Computed values

Within DFT-HSE06, TaLuSe₄ (space group P2/c) ([001], [010] shear strain component = +3.6%) is found to have a computed smallest direct gap of 1.265 eV and a reciprocal of the direction-averaged inverse hole effective mass of 0.337 m0.

zircon-type hafnium silicate ((001) biaxial strain, ε = -0.5%) was studied in DFT-r2SCAN, where its computed smallest direct gap equals 6.476 eV.